HSEsol run on cotunnite-type MnF2(001) surface (#62), d_slab = 10.3 Å (remark: not the ground state; doubtful: the cells may differ in a second way, such as a distortion that only some of them made, so their differences needn't come from the stated change) finished: theoretical VBM–CBM gap = 4.18 eV [experimental value: bulk MnF2 (rutile, P42/mnm): band gap = 9.0 eV]
DFT-r2SCAN run on ScTi2Ga4 (#139), neutral Sc on the Ga site (ScGa), 28-atom supercell finished: N(E) within ~0.4 eV of EF = 0.757 states/eV per atom
r2SCAN+D3(BJ) run on In4Se3S (Imm2), neutral S-on-Se antisite (site 1 of 3), 32-atom cell finished: average displacement of first-nearest-neighbor atoms away from the defect site = -0.032 Å, largest displacement magnitude among host-lattice atoms = 0.047 Å
DFT-r2SCAN run on SrAg2SiTe4 (#23), Sb-for-Si substitution (SbSi), sublattice concentration 1/4 finished: substitutional energy = 1.11 eV
PBEsol+DMFT run on Co5Cu(11-20) surface (#187), d_slab = 3.7 Å finished: theoretical VBM–CBM gap = 0.00 eV
DFT-PBEsol run on A15 V3Pt (#223), Hf-for-vanadium substitution (Hf_V), dopant: Hf, 4.17% finished: N(E) within ~0.4 eV of EF = 1.198 states/eV per atom
HSE03 run on N2S3Cl2 (#4), two-dimensional structure, 1L (remark: doubtful) finished: ionisation energy = 6.65 eV
MS2 run on RuRh2 (P-3m1), neutral Ru vacancy, 27-atom cell, Ru-rich (remark: doubtful: it includes the strain energy of another functional's geometry) finished: E_form = 2.49 eV
DFT-PBEsol run on ordered AgCl0.5Br0.5(110) surface (#122), d_slab = 8.5 Å finished: E_vac − E_CBM = 4.73 eV
DFT-r2SCAN run on SrAuSbTe3(010) surface (#11), d_slab = 6.6 Å finished: specific surface energy = 0.36 J/m^2
DFT-r2SCAN run on LaCu10In (#47) finished: N(E) within ~0.4 eV of EF = 0.389 states/eV per atom
DFT-HSE06 run on Sr2Cu3Al6(10-10) surface (#189), d_slab = 13.4 Å finished: N(E) within ~0.2 eV of EF = 0.265 states/eV per atom
DFT-HSE06 run on Pb3SnSe4 (#139) (remark: doubtful: it includes the strain energy of another functional's geometry) finished: formation energy per atom = -0.55 eV/atom
PET-OMat-S (machine-learned potential) run on Ti3IrCo2 (#164), Mn-for-Co substitution (MnCo) (site 2 of 3), sublattice concentration 1/12 finished: substitutional energy = -0.21 eV
r2SCAN+rVV10 run on Ca4PdIn (#15) (remark: doubtful: it includes the strain energy of another functional's geometry) finished: formation energy per atom = -0.46 eV/atom
rVV10 run on ordered W0.25Mo0.75S0.25Se1.75 (#156), neutral Se vacancy (VSe) (site 2 of 7), 36-atom supercell, elemental reference states finished: E_form = 2.78 eV
DD-PBE0 run on thortveitite (Sc2Si2O7) (#12) finished: theoretical max. energy gap near EF = 7.725 eV, theoretical highest occupied to lowest unoccupied eigenvalue gap = 7.725 eV
DFT-r2SCAN run on AlB2-type YB2 finished: N(E) within ~0.4 eV of EF = 0.295 states/eV per atom
DFT-HSE06 run on Ba2Ag6As5 (#139), neutral As vacancy (VAs) (site 1 of 3), 26-atom supercell, elemental reference states (remark: doubtful: it includes the strain energy of another functional's geometry) finished: E_form = 1.25 eV
AM05 run on Sr2PdNi3Sn4 (P-4m2) finished: N(E) within ~0.4 eV of EF = 0.622 states/eV per atom
MS1 run on NaAg2Cl3 (I4/mmm), (100) surface, 5.8 Å film finished: E_vac − E_CBM = 3.52 eV
DFT-r2SCAN run on Pt3AgGa2 (P4/mmm) finished: unit cell dimension a = 2.872 Å, cell parameter along the c axis = 11.08 Å, volumetric mass density = 15.13 g/cm³, mean nearest-neighbour (NN) spacing = 2.658 Å, minimum nearest-neighbour distance = 2.585 Å
DFT-r2SCAN run on NiFe2Se4(001) surface (#12), d_slab = 15.6 Å (remark: doubtful) finished: work function φ = 5.07 eV
DFT-HSE06 run on CaTlSbCl6 (#149) finished: theoretical direct band gap = 4.155 eV
DFT-r2SCAN run on VWGe4(110) surface (#123), d_slab = 9.3 Å finished: net magnetization = 0.28 Bohr magnetons per atom
DFT-HSE06 run on KTlCl4 (I41/a) finished: theoretical direct band gap = 3.870 eV
DFT-HSE06 run on KCaBr3 (#148) finished: V/N = 37.1 Å³/atom
DFT-r2SCAN run on Pt5Cu (#65), neutral Cu vacancy (VCu), 36-atom supercell finished: average displacement of first-nearest-neighbor atoms away from the defect site = -0.032 Å, largest displacement magnitude among host-lattice atoms = 0.039 Å
DFT-HSE06 run on Mg7Sn (I4/mmm), (100) surface, 6.7 Å film finished: work function φ = 3.68 eV
r2SCAN+rVV10 run on Ca2SnGeTe4 (P2/m), Sb substituting for Sn, 1 in 4 finished: net spin magnetization integrated over the cell = 1 μ_B, maximum spin magnetic moment on a single atom = 0.414 μ_B
PBEsol+D3 run on RbSb2Se4 (P-1), (110) surface, 10.6 Å film (remark: doubtful: it includes the strain energy of another functional's geometry) finished: specific surface energy = 0.38 J/m^2
DFT-HSE06 run on Sr2BiI (R-3m) finished: V/N = 41.5 Å³/atom